Relaxed structures from a DFT study of Mn substituting for Mo at the coincidence interface of tetragonal MoSi2(110) with Ti-terminated TiN(111)

They can include metastable forms and reference structures, such as a clean host or a free molecule. Learned potentials proposed many of the starting structures, and made any amorphous part.

A slab (MnMo23N27Si48Ti36, net moment 8.3 μB), relaxed in r2SCAN with the first 30 atoms held:
135
Lattice="9.0347 0 0 4.4959 7.8367 0 0 0 33.79" pbc="T T F"
N 1.582 0.814 12.535
N 4.575 0.823 12.461
N 7.62 0.825 12.458
N 3.077 3.426 12.525
N 6.094 3.425 12.522
N 9.102 3.429 12.535
N 4.577 6.044 12.522
N 7.598 6.045 12.522
N 10.599 6.021 12.461
Ti 10.594 7.78 13.434
Ti 4.599 2.537 13.63
Ti 3.063 5.188 13.63
Ti 7.581 2.528 13.669
Ti 6.103 5.179 13.734
Ti 9.111 5.2 13.676
Ti 4.539 7.78 13.669
Ti 7.618 7.778 13.676
Ti 1.567 2.552 13.761
Si 3.794 1.313 15.881
Si 8.425 1.291 15.889
Si 6.064 2.585 15.906
Si 10.635 5.1 15.881
Si 3.833 6.436 15.906
Si 8.305 6.454 15.917
Mo 3.84 3.868 16.049
Mo 8.342 3.867 16.03
Mo 6.08 7.774 16.03
Mo 10.596 7.781 15.954
Si 1.594 2.567 16.229
Si 6.069 5.159 16.208
Ti 1.579 2.559 6.502
Ti 4.592 2.563 6.504
Ti 7.602 2.562 6.503
Ti 3.082 5.17 6.504
Ti 6.09 5.172 6.505
Ti 9.098 5.17 6.504
Ti 4.58 7.781 6.503
Ti 7.586 7.781 6.504
Ti 10.6 7.784 6.504
N 3.084 1.689 7.61
N 6.098 1.69 7.606
N 9.113 1.69 7.611
N 4.586 4.3 7.612
N 7.597 4.3 7.613
N 10.608 4.297 7.61
N 6.084 6.913 7.613
N 9.094 6.911 7.607
N 12.109 6.911 7.606
Ti 1.583 0.816 8.828
Ti 4.592 0.818 8.804
Ti 7.609 0.818 8.805
Ti 3.081 3.428 8.823
Ti 6.093 3.43 8.821
Ti 9.105 3.429 8.828
Ti 4.581 6.041 8.821
Ti 7.59 6.04 8.822
Ti 10.603 6.038 8.804
N 10.598 7.782 10.044
N 1.576 2.557 10.074
N 4.581 2.565 10.066
N 7.611 2.565 10.068
N 3.078 5.159 10.066
N 6.091 5.172 10.086
N 9.097 5.159 10.066
N 4.586 7.787 10.068
N 7.576 7.786 10.066
Ti 3.087 1.688 11.316
Ti 6.101 1.704 11.27
Ti 9.103 1.684 11.323
Ti 4.595 4.305 11.335
Ti 10.609 4.3 11.316
Ti 9.075 6.9 11.271
Ti 12.122 6.907 11.27
Ti 7.588 4.3 11.351
Ti 6.08 6.905 11.351
Si 2.709 0.593 18.235
Si 7.219 0.592 18.181
Mo 4.968 1.898 18.228
Si 7.224 3.209 18.235
Si 9.472 4.516 18.234
Mo 11.727 5.827 18.227
Si 4.953 7.131 18.235
Si 9.481 7.135 18.186
Mo 9.467 1.894 18.268
Si 2.727 3.223 18.305
Si 4.936 4.503 18.295
Mo 7.229 5.831 18.266
Si 3.854 1.252 20.504
Si 8.357 1.251 20.521
Si 1.558 2.546 20.526
Si 6.083 2.542 20.502
Mo 3.83 3.862 20.521
Mo 8.349 3.86 20.511
Si 6.102 5.178 20.52
Si 10.613 5.182 20.504
Si 3.806 6.473 20.502
Si 8.338 6.473 20.513
Mo 6.077 7.783 20.511
Mo 10.596 7.781 20.501
Si 2.703 0.591 22.775
Si 7.214 0.589 22.775
Mo 4.964 1.904 22.771
Mo 9.48 1.902 22.783
Si 2.711 3.214 22.785
Si 7.228 3.214 22.774
Si 4.948 4.51 22.779
Si 9.467 4.512 22.775
Mo 7.215 5.822 22.759
Mo 11.731 5.82 22.771
Si 4.959 7.131 22.774
Si 9.483 7.136 22.768
Mo 3.841 3.868 25.028
Mo 8.341 3.875 25.025
Si 6.099 5.176 25.015
Si 8.329 6.468 25.013
Mo 6.086 7.768 25.025
Mo 10.585 7.774 25.026
Si 3.851 1.262 25.066
Si 8.367 1.257 25.061
Si 1.562 2.548 25.063
Si 6.08 2.543 25.067
Si 10.62 5.173 25.066
Si 3.806 6.47 25.067
Mn 7.213 5.821 27.15
Mo 4.965 1.903 27.213
Mo 9.482 1.903 27.188
Mo 11.73 5.822 27.213
Si 2.658 0.592 27.318
Si 7.196 0.579 27.319
Si 2.735 3.228 27.321
Si 7.272 3.214 27.319
Si 4.957 4.514 27.272
Si 9.446 4.473 27.318
Si 9.47 7.128 27.271
Si 4.981 7.17 27.318

A slab (MnMo23N27Si48Ti36, net moment 5.3 μB), relaxed in r2SCAN with the first 30 atoms held:
135
Lattice="9.0347 0 0 4.4959 7.8367 0 0 0 33.79" pbc="T T F"
N 1.582 0.814 12.535
N 4.575 0.823 12.461
N 7.62 0.825 12.458
N 3.077 3.426 12.525
N 6.094 3.425 12.522
N 9.102 3.429 12.535
N 4.577 6.044 12.522
N 7.598 6.045 12.522
N 10.599 6.021 12.461
Ti 10.594 7.78 13.434
Ti 4.599 2.537 13.63
Ti 3.063 5.188 13.63
Ti 7.581 2.528 13.669
Ti 6.103 5.179 13.734
Ti 9.111 5.2 13.676
Ti 4.539 7.78 13.669
Ti 7.618 7.778 13.676
Ti 1.567 2.552 13.761
Si 3.794 1.313 15.881
Si 8.425 1.291 15.889
Si 6.064 2.585 15.906
Si 10.635 5.1 15.881
Si 3.833 6.436 15.906
Si 8.305 6.454 15.917
Mo 3.84 3.868 16.049
Mo 8.342 3.867 16.03
Mo 6.08 7.774 16.03
Mo 10.596 7.781 15.954
Si 1.594 2.567 16.229
Si 6.069 5.159 16.208
Ti 1.579 2.559 6.502
Ti 4.592 2.563 6.504
Ti 7.603 2.562 6.504
Ti 3.082 5.17 6.504
Ti 6.09 5.172 6.505
Ti 9.098 5.17 6.504
Ti 4.579 7.781 6.504
Ti 7.586 7.781 6.504
Ti 10.6 7.784 6.504
N 3.084 1.689 7.61
N 6.099 1.69 7.607
N 9.113 1.69 7.611
N 4.586 4.3 7.612
N 7.597 4.3 7.613
N 10.608 4.297 7.61
N 6.084 6.913 7.613
N 9.094 6.911 7.607
N 12.109 6.911 7.607
Ti 1.583 0.816 8.828
Ti 4.592 0.818 8.804
Ti 7.609 0.818 8.805
Ti 3.081 3.428 8.823
Ti 6.093 3.43 8.821
Ti 9.105 3.429 8.828
Ti 4.581 6.041 8.821
Ti 7.59 6.04 8.822
Ti 10.603 6.038 8.804
N 10.598 7.782 10.044
N 1.576 2.557 10.074
N 4.581 2.565 10.066
N 7.611 2.565 10.068
N 3.078 5.159 10.066
N 6.091 5.172 10.086
N 9.097 5.159 10.066
N 4.586 7.787 10.068
N 7.576 7.786 10.066
Ti 3.087 1.688 11.316
Ti 6.101 1.704 11.27
Ti 9.104 1.684 11.323
Ti 4.595 4.305 11.336
Ti 10.609 4.3 11.316
Ti 9.075 6.9 11.271
Ti 12.122 6.907 11.27
Ti 7.588 4.3 11.351
Ti 6.08 6.905 11.351
Si 2.71 0.593 18.232
Si 7.218 0.592 18.18
Mo 4.968 1.897 18.227
Si 7.224 3.21 18.233
Si 9.471 4.517 18.231
Mo 11.726 5.828 18.227
Si 4.953 7.131 18.232
Si 9.481 7.135 18.186
Mo 9.468 1.895 18.271
Si 2.728 3.224 18.306
Si 4.935 4.503 18.297
Mo 7.228 5.83 18.268
Si 3.853 1.253 20.5
Si 8.357 1.252 20.516
Si 1.562 2.549 20.528
Si 6.082 2.545 20.497
Mo 3.83 3.863 20.523
Mo 8.347 3.863 20.51
Si 6.098 5.176 20.528
Si 10.613 5.181 20.5
Si 3.807 6.471 20.497
Si 8.337 6.473 20.514
Mo 6.078 7.78 20.51
Mo 10.596 7.781 20.504
Si 2.703 0.592 22.765
Si 7.214 0.59 22.772
Mo 4.959 1.913 22.77
Mo 9.486 1.906 22.771
Si 2.725 3.222 22.811
Si 7.227 3.213 22.765
Si 4.936 4.503 22.812
Si 9.467 4.512 22.765
Mo 7.208 5.819 22.771
Mo 11.736 5.812 22.77
Si 4.957 7.133 22.765
Si 9.48 7.135 22.771
Si 3.848 1.293 25.034
Si 1.565 2.551 25.03
Si 6.05 2.568 25.034
Mn 3.83 3.862 24.954
Mo 8.347 3.862 25.008
Si 6.095 5.174 25.03
Si 10.645 5.157 25.034
Si 3.812 6.432 25.034
Mo 6.078 7.781 25.008
Mo 10.595 7.781 25.007
Si 8.361 1.254 25.054
Si 8.334 6.471 25.054
Mo 4.939 1.947 27.152
Mo 9.497 1.912 27.18
Si 2.735 3.228 27.171
Si 4.925 4.496 27.171
Mo 7.197 5.813 27.18
Mo 11.755 5.777 27.152
Si 2.683 0.576 27.298
Si 7.182 0.571 27.299
Si 7.251 3.222 27.298
Si 9.443 4.503 27.298
Si 4.977 7.148 27.298
Si 9.513 7.154 27.299

A slab (MnMo23N27Si48Ti36, net moment 7.8 μB), relaxed in r2SCAN with the first 30 atoms held:
135
Lattice="9.0347 0 0 4.4959 7.8367 0 0 0 33.79" pbc="T T F"
N 1.582 0.814 12.535
N 4.575 0.823 12.461
N 7.62 0.825 12.458
N 3.077 3.426 12.525
N 6.094 3.425 12.522
N 9.102 3.429 12.535
N 4.577 6.044 12.522
N 7.598 6.045 12.522
N 10.599 6.021 12.461
Ti 10.594 7.78 13.434
Ti 4.599 2.537 13.63
Ti 3.063 5.188 13.63
Ti 7.581 2.528 13.669
Ti 6.103 5.179 13.734
Ti 9.111 5.2 13.676
Ti 4.539 7.78 13.669
Ti 7.618 7.778 13.676
Ti 1.567 2.552 13.761
Si 3.794 1.313 15.881
Si 8.425 1.291 15.889
Si 6.064 2.585 15.906
Si 10.635 5.1 15.881
Si 3.833 6.436 15.906
Si 8.305 6.454 15.917
Mo 3.84 3.868 16.049
Mo 8.342 3.867 16.03
Mo 6.08 7.774 16.03
Mo 10.596 7.781 15.954
Si 1.594 2.567 16.229
Si 6.069 5.159 16.208
Mn 6.118 3.477 4.381
Ti 1.578 2.564 6.495
Ti 4.61 2.574 6.528
Ti 7.586 2.574 6.531
Ti 3.099 5.16 6.48
Ti 6.091 5.153 6.538
Ti 9.079 5.158 6.479
Ti 4.576 7.778 6.497
Ti 7.588 7.779 6.497
Ti 10.6 7.803 6.483
N 3.075 1.684 7.603
N 6.098 1.684 7.62
N 9.122 1.684 7.605
N 4.58 4.303 7.628
N 7.603 4.303 7.631
N 10.608 4.304 7.593
N 6.084 6.924 7.609
N 9.1 6.907 7.59
N 12.103 6.908 7.59
Ti 1.583 0.817 8.821
Ti 4.588 0.815 8.803
Ti 7.612 0.815 8.805
Ti 3.077 3.428 8.822
Ti 6.093 3.429 8.849
Ti 9.109 3.429 8.829
Ti 4.579 6.046 8.822
Ti 7.592 6.046 8.823
Ti 10.603 6.038 8.787
N 10.597 7.78 10.04
N 1.576 2.557 10.075
N 4.576 2.563 10.07
N 7.615 2.564 10.072
N 3.076 5.16 10.061
N 6.09 5.175 10.091
N 9.099 5.16 10.062
N 4.586 7.788 10.068
N 7.576 7.786 10.067
Ti 3.088 1.688 11.314
Ti 6.101 1.703 11.27
Ti 9.102 1.684 11.32
Ti 4.594 4.306 11.337
Ti 10.609 4.302 11.312
Ti 6.08 6.904 11.349
Ti 9.077 6.899 11.266
Ti 12.12 6.905 11.266
Ti 7.589 4.301 11.352
Si 2.709 0.593 18.235
Si 7.218 0.592 18.183
Mo 4.967 1.898 18.226
Si 7.224 3.209 18.236
Si 9.471 4.516 18.235
Mo 11.727 5.826 18.226
Si 4.953 7.131 18.236
Si 9.48 7.135 18.186
Mo 9.466 1.894 18.266
Si 2.727 3.224 18.307
Si 4.937 4.503 18.296
Mo 7.229 5.831 18.264
Si 3.854 1.251 20.502
Si 8.357 1.251 20.521
Si 1.558 2.546 20.527
Si 6.082 2.543 20.499
Mo 3.832 3.863 20.521
Mo 8.35 3.858 20.507
Si 6.104 5.18 20.528
Si 10.612 5.182 20.502
Si 3.807 6.473 20.499
Si 8.335 6.471 20.521
Mo 6.075 7.785 20.507
Mo 10.594 7.78 20.502
Si 2.704 0.587 22.768
Si 7.21 0.587 22.77
Mo 4.964 1.904 22.766
Mo 9.48 1.902 22.785
Si 2.714 3.216 22.78
Si 7.226 3.219 22.767
Si 4.959 4.516 22.8
Si 9.463 4.515 22.768
Mo 7.215 5.823 22.759
Mo 11.73 5.82 22.766
Si 4.961 7.128 22.767
Si 9.471 7.13 22.788
Si 3.85 1.258 25.041
Si 6.079 2.548 25.042
Mo 3.849 3.874 25.031
Mo 8.345 3.866 25.011
Si 10.616 5.176 25.041
Si 3.809 6.467 25.042
Mo 6.08 7.777 25.011
Mo 10.575 7.769 25.028
Si 8.364 1.256 25.062
Si 1.563 2.55 25.063
Si 6.132 5.196 25.108
Si 8.296 6.449 25.105
Si 2.675 0.605 27.248
Mo 4.965 1.903 27.192
Mo 9.481 1.903 27.196
Si 7.254 3.201 27.248
Si 9.465 4.482 27.247
Mo 11.73 5.822 27.192
Si 4.96 7.162 27.248
Si 7.183 0.572 27.314
Si 2.746 3.235 27.315
Si 4.932 4.501 27.295
Si 9.493 7.142 27.294

A slab (MnMo23N27Si48Ti36, net moment 0.9 μB), relaxed in r2SCAN with the first 30 atoms held:
135
Lattice="9.0347 0 0 4.4959 7.8367 0 0 0 33.79" pbc="T T F"
N 1.582 0.814 12.535
N 4.575 0.823 12.461
N 7.62 0.825 12.458
N 3.077 3.426 12.525
N 6.094 3.425 12.522
N 9.102 3.429 12.535
N 4.577 6.044 12.522
N 7.598 6.045 12.522
N 10.599 6.021 12.461
Ti 10.594 7.78 13.434
Ti 4.599 2.537 13.63
Ti 3.063 5.188 13.63
Ti 7.581 2.528 13.669
Ti 6.103 5.179 13.734
Ti 9.111 5.2 13.676
Ti 4.539 7.78 13.669
Ti 7.618 7.778 13.676
Ti 1.567 2.552 13.761
Si 3.794 1.313 15.881
Si 8.425 1.291 15.889
Si 6.064 2.585 15.906
Si 10.635 5.1 15.881
Si 3.833 6.436 15.906
Si 8.305 6.454 15.917
Mo 3.84 3.868 16.049
Mo 8.342 3.867 16.03
Mo 6.08 7.774 16.03
Mo 10.596 7.781 15.954
Si 1.594 2.567 16.229
Si 6.069 5.159 16.208
Mn 6.104 3.45 4.393
Ti 1.579 2.564 6.489
Ti 4.611 2.574 6.526
Ti 7.585 2.574 6.527
Ti 3.093 5.165 6.484
Ti 6.091 5.152 6.531
Ti 9.086 5.163 6.482
Ti 4.576 7.779 6.491
Ti 7.59 7.779 6.491
Ti 10.6 7.796 6.485
N 3.075 1.683 7.601
N 6.099 1.681 7.625
N 9.123 1.683 7.603
N 4.578 4.304 7.63
N 7.604 4.304 7.631
N 10.608 4.303 7.593
N 6.084 6.924 7.606
N 9.099 6.909 7.591
N 12.104 6.909 7.591
Ti 1.583 0.817 8.818
Ti 4.589 0.814 8.804
Ti 7.612 0.814 8.805
Ti 3.076 3.428 8.822
Ti 9.109 3.429 8.828
Ti 4.578 6.046 8.822
Ti 7.593 6.045 8.822
Ti 10.603 6.038 8.79
Ti 6.093 3.429 8.85
N 10.597 7.78 10.039
N 1.576 2.557 10.072
N 4.576 2.562 10.068
N 7.615 2.563 10.07
N 3.076 5.16 10.061
N 6.091 5.176 10.089
N 9.099 5.16 10.061
N 4.586 7.788 10.066
N 7.576 7.786 10.064
Ti 3.088 1.688 11.314
Ti 6.101 1.703 11.271
Ti 9.102 1.684 11.321
Ti 4.594 4.306 11.337
Ti 10.609 4.302 11.314
Ti 6.08 6.904 11.349
Ti 9.077 6.899 11.269
Ti 12.12 6.905 11.268
Ti 7.589 4.301 11.353
Si 2.709 0.593 18.235
Si 7.218 0.591 18.183
Mo 4.967 1.898 18.226
Si 7.224 3.209 18.236
Si 9.471 4.516 18.235
Mo 11.726 5.826 18.226
Si 4.952 7.132 18.236
Si 9.48 7.135 18.186
Mo 9.466 1.894 18.266
Si 2.727 3.224 18.307
Si 4.937 4.503 18.296
Mo 7.229 5.831 18.264
Si 3.854 1.251 20.502
Si 8.357 1.251 20.521
Si 1.558 2.546 20.526
Si 6.082 2.543 20.499
Mo 3.832 3.863 20.521
Mo 8.35 3.857 20.506
Si 6.104 5.179 20.528
Si 10.612 5.182 20.502
Si 3.807 6.472 20.499
Si 8.335 6.471 20.52
Mo 6.075 7.785 20.506
Mo 10.595 7.78 20.502
Si 2.704 0.586 22.768
Si 7.21 0.587 22.77
Mo 4.964 1.904 22.766
Mo 9.48 1.901 22.785
Si 2.714 3.216 22.78
Si 7.226 3.218 22.767
Si 4.959 4.516 22.8
Si 9.463 4.515 22.768
Mo 7.214 5.822 22.759
Mo 11.73 5.82 22.766
Si 4.961 7.128 22.767
Si 9.471 7.129 22.788
Si 3.85 1.258 25.042
Si 6.079 2.548 25.042
Mo 3.85 3.874 25.031
Mo 8.345 3.865 25.01
Si 10.616 5.176 25.042
Si 3.809 6.468 25.042
Mo 6.08 7.777 25.011
Mo 10.575 7.77 25.028
Si 8.364 1.255 25.062
Si 1.564 2.55 25.063
Si 6.132 5.195 25.109
Si 8.296 6.449 25.105
Si 2.675 0.605 27.247
Mo 4.964 1.903 27.192
Mo 9.481 1.903 27.196
Si 7.254 3.201 27.248
Si 9.464 4.482 27.247
Mo 11.729 5.822 27.192
Si 4.96 7.162 27.248
Si 7.183 0.572 27.314
Si 2.746 3.235 27.315
Si 4.932 4.502 27.295
Si 9.493 7.143 27.294
